When Zn(Al) in Nb4AlC3 MAX phase (25% Zn substitution) is calculated with DFT-PBEsol (remark: doubtful: the average over energy may be far from the value at the Fermi level itself, and can even change the other way), the density of states within about 0.4 eV of the Fermi energy is 0.294 states/eV per atom.
We ran rev-vdW-DF2 on titanium oxybromide (TiOBr) (space group Pmmn) and found that its density of states within about 0.4 eV of the Fermi energy is 0.536 states/eV per atom.
When Si(Ti)× (next to 8 Si and 4 V) in Ti2TaVSi4 (space group Pmm2) (32-atom simulation cell) is calculated with DFT-PBE, the density of states within about 0.4 eV of the Fermi energy is 0.592 states/eV per atom.
When Pt substituting for Fe (next to 4 Co, 6 Fe and 4 Ni) in Fe3Co2Ni (space group P4/mmm) (8.33% Pt) is calculated with DFT-PBEsol, the density of states within about 0.4 eV of the Fermi energy is 0.941 states/eV per atom, the electron spin polarization in an energy window around EF is -65.19 %, the cell spin magnetic moment is 46.83 Bohr magnetons and the maximum local spin moment is 2.773 Bohr magnetons.